First-principles data

Crystal, Space group, Functional, Remark, Energy of formation [eV/atom], lab value
rock-salt LiCl, "Fm-3m, no. 225", PET-OMAD-S+D3(BJ) (machine-learned potential), -, -1.99, "formation enthalpy -408.27 kJ/mol, or -2.1157 eV/atom (powder, 298.15 K, solution calorimetry)"
H2 Na1 O2 Rb1, "Pm, no. 6", MACE-MPA-0 (machine-learned potential), -, -1.39, -
CaHfAg2Sn4, P4/mmm, PET-OMat-S (machine-learned potential), -, -0.26, -
Al1 Fe1 La2 O6, "Fm-3m, no. 225", r2SCAN, -, -3.15, -
As3 Bi1 In3 P1, "Amm2, no. 38", SevenNet-l3i5 (machine-learned potential), -, -0.07, -
NbTiS4, P-6m2, PET-MAD-S 1.6 (machine-learned potential), doubtful: it includes the strain energy of another functional's geometry, -1.29, -
epsilon-Ni3N, -, r2SCAN, -, 0.00, -
O3 Pb1 Tl2, "Cmcm, no. 63", MACE-MPA-0 (machine-learned potential), -, -0.82, -
Mg2SnPCl3, P4/mmm, PET-MAD-S 1.6 (machine-learned potential), -, -1.21, -
Al2 Co1 Cu2, "Imm2, no. 44", MACE-MPA-0 (machine-learned potential), -, -0.14, -
Al1 N4 Ti3, "Pm-3m, no. 221", rSCAN, doubtful: it includes the strain energy of another functional's geometry, -1.74, -
Hf1 O6 Sr2 Zr1, "Pmna, no. 53", PBEsol, -, -3.44, -
Ca1 Co5 Hf1 Ni5, "Cmm2, no. 35", SCAN, doubtful: it includes the strain energy of another functional's geometry, -0.02, -
C2 Ru1 Ta1, "P4/mmm, no. 123", PBE, -, 0.14, -
Na2Mn3InO8, R-3m, PBE+U, -, -1.92, -
Ti2NbN3, P-3m1, PET-OMat-S (machine-learned potential), -, -1.50, -
Suzuki-type Li6MgCl8, "Fm-3m, no. 225", WC, doubtful: it includes the strain energy of another functional's geometry, -1.90, -
Fe1 O8 P2 Sn1, "P21/m, no. 11", PBE+U, -, -2.39, -
C2 Ge1 Pb3, "P3m1, no. 156", PET-OMAD-S (machine-learned potential), -, 1.16, -
Cr1 Hf1 N3 Ti1, "P3m1, no. 156", PET-OMat-S (machine-learned potential), -, -1.34, -
RuGe, F-43m, PET-OMat-S (machine-learned potential), -, 0.55, -
F3 O1 V1, "P41, no. 76", PBE+D3(BJ), -, -2.59, -
In1 O6 Sr2 Ta1, "P4/mmm, no. 123", AM05, doubtful: it includes the strain energy of another functional's geometry, -2.66, -
Mo3 S8 W1, "Pmm2, no. 25", SCAN, doubtful: it includes the strain energy of another functional's geometry, -0.94, -
As3 B3 Ga1 Sb1, "Pmm2, no. 25", MACE-MPA-0 (machine-learned potential), -, 0.11, -
Co1 Fe1 Ni1 Pt1, "Pmm2, no. 25", MACE-MPA-0 (machine-learned potential), -, -0.07, -
Ba1 O4 Pt1 Sr1, "I4mm, no. 107", LAK, doubtful: it includes the strain energy of another functional's geometry, -2.10, -
C4 Ge1 Sn5, "R3m, no. 160", PBEsol, -, 0.76, -
MoNbS4, P-6m2, rVV10, -, -1.05, -
As1 Mo1, "P63/mmc, no. 194", LDA, doubtful: it includes the strain energy of another functional's geometry, -0.24, -
Al3 B5 P8, "Pmm2, no. 25", PET-MAD-S 1.6 (machine-learned potential), doubtful: it includes the strain energy of another functional's geometry, 0.10, -
La8Ni5B12, C2/m, PBE, -, -0.13, -